Computed values

Ag on BP(001) by r2SCAN with HSE06 band edges (remark: this method failed a lab check: a barrier's change between two contacts on one III–V crystal; this method failed a lab check: a barrier's change between two nitrides or other such compounds on Si or Ge) => barrier height Φ_Bn 1.27 eV, barrier height Φ_Bp 0.68 eV
NiB (110)/LaCuO2 (01-12) by r2SCAN+rVV10 => d_min (film–substrate) 1.93 Å, interfacial dipole 1.42 eV
VB on AlGaSb2(001) by r2SCAN with HSE06 band edges (remark: this method failed its lab check) => barrier height Φ_Bn 0.25 eV, barrier height Φ_Bp 0.60 eV
amorphous Mg0.6Ti0.4O1.4/4H-SiC stack by r2SCAN with hybrid band edges (remark: a learned potential made the glass) => valence-edge offset (barrier for holes) 2.552 eV